formula	space group	system	functional	remark	result
ordered Ga0.6Al0.4As0.2Sb0.8	Cm, #8	point defect Sb_Al^{0} (next to 1 As and 3 Sb), 30 atoms per supercell	PBEsol	-	mean outward relaxation of the nearest neighbours around the defect 0.272 angstrom; max. displacement of host atoms 0.655 angstrom
silver	R-3m, #166	-	r²SCAN	-	D(E) averaged from about 0.2 eV below to about 0.2 eV above EF 0.269 states/eV per atom; mean magnitude of the group velocity on the Fermi surface 13.78 10⁵ m/s
Ir4ZnAlB4	C2/m, #12	point defect H_i^{0}, 30-atom supercell, elemental reference states	r²SCAN	doubtful: it includes the strain energy of another functional's geometry	defect formation energy 1.1 eV
TaWMo2	Fm-3m, #225	-	PBEsol	-	D(E) averaged from about 0.2 eV below to about 0.2 eV above EF 0.454 states/eV per atom; mean magnitude of the group velocity on the Fermi surface 7.352 10⁵ m/s
TaNb2N3	P-6m2	V substituting for Ta, 1 in 4	PBEsol	-	D(E) averaged from about 0.4 eV below to about 0.4 eV above EF 0.122 states/eV per atom
GaAlN2	P3m1	(11-20) surface, 4.7 Å film	PBEsol	-	E_vac − E_VBM 5.5 eV
MnPTe3	-	point defect Be_P in a sheet, substitution level 1/6	PBEsol	-	D(E) averaged from about 0.4 eV below to about 0.4 eV above EF 0.499 states/eV per atom; spin polarization ratio near the Fermi energy 43.53 %; total spin magnetic moment of the cell 23.01 μB; largest local spin magnetic moment μ_spin 3.649 μB
(110) RuGe surface	Pm-3m, #221	film 12.7 angstroms in thickness	r²SCAN	-	surface energy σ 1.4 J m-2
LaYGa2O6	R32, #155	-	SevenNet-l3i5 (machine-learned potential)	doubtful: the cell and its end members may not have kept one structure	mixing energy relative to LaGaO3 and YGaO3 in the R-3c structure 8.443 meV atom⁻¹
shandite-type Ni3Tl2S2	-	point defect Cl_S, 25% Cl substitution	PBEsol	doubtful	c lattice constant 13.79 angstrom
CuAu-ordered GaP0.5As0.5	P-4m2, #115	point defect V_As^{0}, 32-atom supercell at +1% (001) epitaxial strain	PBE	-	mean outward relaxation of the nearest neighbours around the defect -0.248 angstrom; max. displacement of host atoms 0.324 angstrom
tungsten dioxide	R3m, #160	2D sheet, 2-layer-thick film	PBE	-	calculated band-gap energy 1.2 eV
(001) SrAg2Hg surface	Cmcm, #63	film 11.3 angstroms in thickness	PBE	-	surface energy σ 0.6 J m-2
ordered In0.5Ga0.5Se0.5Te0.5	R3m, #160	2D sheet, 3-layer-thick film	HSE06	doubtful	E_vac − E_VBM 5.1 eV
HfSnSe2S2	-	2D sheet	LAK	doubtful: it includes the strain energy of another functional's geometry	alloy formation energy referenced to the corresponding HfSnS4 and HfSnSe4 sheets 3.730 meV atom⁻¹
GeSiO4	Cmmm	-	MACE-MPA-0 (machine-learned potential)	-	volume 9 Å³ per atom
ordered CdSe0.125S0.375Te0.5	P3m1, #156	-	PET-MAD-S 1.6 (machine-learned potential)	-	E_f -0.7 eV atom⁻¹
(001) B20 iron monosilicide surface	-	film 4.4 angstroms in thickness	PBEsol	doubtful	surface energy σ 2.6 J m-2
ordered CsSn0.5Ge0.5Br0.5Cl2.5	Pmmm, #47	-	WC	doubtful: it includes the strain energy of another functional's geometry	mixing energy relative to Cs2SnGeBr6 and Cs2SnGeCl6 in the P4/mmm structure -3.469 meV atom⁻¹
(11-20) Be2Cd2HgTe5 surface	R3m, #160	film 4.3 angstroms in thickness	PBE+D3(BJ)	-	E_vac − E_VBM 5.4 eV
Ge2Si	P3m1	neutral Si vacancy (site 2 of 2), 24-atom cell, Ge-rich	PBEsol	doubtful: it includes the strain energy of another functional's geometry	defect formation energy 2.3 eV
(11-20) Li4Cu2AgAl surface	R-3m, #166	film 10.6 angstroms in thickness	PBEsol	-	D(E) averaged from about 0.2 eV below to about 0.2 eV above EF 0.401 states/eV per atom
silver aluminum sulfide	P3m1, #156	-	PBE+D3	doubtful: it includes the strain energy of another functional's geometry	E_f -0.8 eV atom⁻¹
Li16Nb2N8O	R-3, #148	point defect V_N^{0} (site 1 of 2), 27-atom supercell, elemental reference states	PBE	-	defect formation energy 4.2 eV
InGaS3	Cm	(010) surface, 3.8 Å film	PBE	-	nearest-neighbor distance averaged over all atoms 2.270 angstrom; film thickness (nucleus to nucleus) 2.631 angstrom; minimum distance between any two atoms 2.229 angstrom
Cs2AgBiI4Br2	I4/mmm, #139	-	PBE	doubtful: it includes the strain energy of another functional's geometry	mixing energy relative to Cs2AgBiBr6 and Cs2AgBiI6 in the Fm-3m structure 4.606 meV atom⁻¹
(010) ordered Mg0.5Zn0.5O surface	Pmc21, #26	film 11.4 angstroms in thickness	revPBE+D3(BJ)	-	E_vac − E_VBM 5.9 eV
Ta2W	Fmmm, #69	-	PBEsol	-	calculated band-gap energy 0.0 eV
TiSn3Se8	P-3m1, #164	point defect V_Sn^{0} (site 2 of 2), 36 atoms per supercell	r2SCAN0	-	calculated largest gap near EF 1.283 eV; calculated energy separation between the highest filled and lowest empty states 1.283 eV
L12 Fe3Ni	-	-	MEAM (force field)	-	volume 12 Å³ per atom
NbMoCN	P3m1, #156	point defect V_N^{0}, 36-atom supercell, elemental reference states	PET-OMat-S (machine-learned potential)	-	defect formation energy 2.2 eV
(100) ordered SrHf0.5Ti0.5O3 surface	I4/m, #87	film 11.2 angstroms in thickness	PBEsol	-	E_vac − E_VBM 6.2 eV